HSE06-D3(BJ)//r²SCAN+rVV10 run on amorphous SiO2 with 4.1 F per nm², etch step (*O)SiF3 + COF2(g) → *OCOF + SiF4(g) (COF2 breaking the last Si-O back bond; once the site has reacted with 2 HF), at the Si that starts bonded to F at 1.56, F at 1.57, F at 1.57 and O at 1.60 Å, whose 1.60 Å bond breaks, 1.45 nm² cell (remark: not checked against measurements; a better way to the gas may need less; one patch of a glass that a learned potential made; one site of one small amorphous model; the surface is metastable, as it has a lower form) finished: desorption energy of the gas-phase product = 0.39 eV
RPBE//r²SCAN+rVV10 run on (0001) surface of β-Si3N4 with 6.0 NH2 nm⁻² and 6.0 NH nm⁻², etch step (*N)2SiF2 + HF(g) + HF(g) → (*N)SiF3 + *NH + HF(g) (HF breaking the Si-N back bond, with a second HF as the proton's relay; once the site has reacted with 1 HF; the site also has a dative bond to *NH2), 1.50 nm^2 surface supercell (remark: not checked against measurements; a better way to the gas may need less) finished: product desorption energy = 0.24 eV